At the HSE06 (our DFT code, unrelaxed) level, Ga for Ge in the film (site 3, with 4 Ti, 2 Ge and 1 Si as neighbours) at a contact of amorphous Ti0.50(Si,Ge)0.50 on Si0.5Ge0.5, sample 4 shows a bulk-to-site segregation energy of -0.538 eV and a ΦBn shift of 0.0462 eV.
According to r²SCAN (VASP, relaxed, spin orbit: False), In for Si in the film (site 1, with 2 Ge and 2 Si as neighbours) at a contact of amorphous Ti0.33(Si,Ge)0.67 on Si0.5Ge0.5, sample 3 has a bulk-to-site segregation energy of -0.521 eV, a ΦBn shift of 0.179 eV and a V_doped − V_undoped of 7.82 Å³.
At the r²SCAN (VASP, relaxed) level, As-doped a-Ti0.33(Si,Ge)0.67/Si0.5Ge0.5 contact sample 4 (dopant on Si site 1, plane 5, coordination: 1 Ge + 3 Si) shows a bulk-to-site segregation energy of -0.179 eV, a ΦBn shift of -0.770 eV and a V_doped − V_undoped of 2.65 Å³.
According to r²SCAN (VASP, relaxed), sample 1 of the contact of amorphous Ti0.50Si0.50 on silicon with Si replaced by Se at plane 2, site 1 (4 Si neighbours) has a bulk-to-site segregation energy of -1.15 eV, a ΦBn shift of -0.146 eV and a V_doped − V_undoped of 7.21 Å³.
According to r²SCAN (VASP, relaxed), substitutional B on Ge site 3, coordinated by 1 Ti, 2 Ge and 1 Si, in atomic layer 1 of the Si0.5Ge0.5/amorphous Ti0.33(Si,Ge)0.67 interface (sample 2) has a bulk-to-site segregation energy of 0.561 eV, a ΦBn shift of -0.145 eV and a V_doped − V_undoped of -2.26 Å³.
According to HSE06 + spin-orbit coupling, B for Si in the film (site 11, with 7 Ti and 2 Si as neighbours) at a contact of amorphous Ti0.50Si0.50 on Si, sample 7 has a bulk-to-site segregation energy of -0.596 eV and a ΦBn shift of -0.00306 eV.